Formula & Symmetry & Functional & Result \\
\hline
Ti$_4$GeSiN$_2$ & P-6m2 & DFT-r2SCAN & bulk modulus K 186 GPa \\
Ta$_3$Ru$_5$B$_2$ & P4/mbm & DFT-r2SCAN & Ta 5d orbital occupancy per atom 3.7; normalized first moment of the occupied Ta 5d projected density of states about E$_F$ -3.43 eV; Ru 4d orbital occupancy per atom 7.2; normalized first moment of the occupied Ru 4d projected density of states about E$_F$ -3.59 eV; B 2p orbital occupancy per atom 2.5; normalized first moment of the occupied B 2p projected density of states about E$_F$ -5.02 eV \\